Formula	System	Theory	Theoretical lowest direct band-gap energy E_dir [eV]
Bi₂Se₂Te	two-dimensional (2D) nanosheet, bilayer, 0° twist, Se atop Te	PBE0@PBE	1.710
BiSnSbS₄	two-dimensional (2D) nanosheet, 2L, θ = 180°, S aligned over a deeper S atom	PBE0@PBE	1.521